Simulation summary

| Compound | System | Method | Remark | log10(R_W(110)/R_Si3N4) for uptake at 150 °C | log10(R_W(110)/R_Si3N4) for uptake at 250 °C | log10(R_W(110)/R_Si3N4) for uptake at 350 °C |
|---|---|---|---|---|---|---|
| bare W(110) surface versus an amorphous Si3N4 surface with 4.3 NH2 per nm² and 4.3 NH per nm² | initial uptake of tetrakis(dimethylamido)hafnium after the inhibitor pyrrole (100 Pa; a full layer wherever it stays), precursor at 10 Pa | transition-state theory on r2SCAN+rVV10 (no better than guessing on published processes) | this method missed its lab check on sticking probabilities; first steps on ideal surfaces, not a film's selectivity; one patch of a glass that a learned potential made; the slab has a lower form; this approach missed its lab check on selectivity; uptake on Si3N4 is rough; uptake on W(110) is rough | -10.2 | -8.6 | -7.4 |